rev-vdW-DF2 run on Q³ α-cristobalite SiO2(101) surface (4.9 SiOH nm⁻²), band of the antisymmetric C-H stretch of CH2 bonded to C and Mo (mixed with the antisymmetric C-H stretch of CH3 bonded to C; one mode per cell) at the reacting site after the step O-MoCl4* + AlEt3 → O-MoEtCl3* + AlEt2Cl (earlier: MoCl5 binds at O-H and loses Cl as HCl), 1.6 nm² surface cell (remark: such values missed their lab check in r2SCAN+rVV10; the product may have lower forms) finished: harmonic wavenumber = 3036 cm-1